Formula; System; Functional; Remark; Saddle-point energy with respect to the gaseous reactant [eV]
the reaction N2H4* → NH2NH* + H* on Ru(0001) precovered with 5.9 NH per nm²; 1.02 nm² cell; rev-vdW-DF2; "this method missed its lab check on clean surfaces' barriers; any barrier to entering the layer is left out"; -0.59
dissociation of adsorbed MoCl5 into adsorbed MoCl4 and Cl on O-precovered Mo(110) (10.7 O atoms per nm²); surface cell area 1.12 nm²; RPBE//rev-vdW-DF2; "the layer has a lower arrangement that the search missed; the layer rearranges into a higher form than its reference, and a lower one may exist; further bonds break past the saddle"; 0.31